[PBEsol] AgCu2Sn (Amm2), +1.5% biaxial strain in the (100) plane, other dimensions held: DOS near E_F (about ±0.2 eV) = 0.266 states/eV per atom, strain energy E_s = 3.892 meV atom⁻¹